[DFT-r2SCAN] V3CrPt12 (Im-3m): orbital moment of the most magnetic element = 0.072 μB, energy of mixing from VPt3 and CrPt3 in the Pm-3m structure = -11.58 meV/atom, Poisson's ratio (Hill average) = 0.300, longitudinal speed of sound in a polycrystal = 4.743 km/s, transverse speed of sound in a polycrystal = 2.536 km/s, elastic Debye temperature = 343.6 K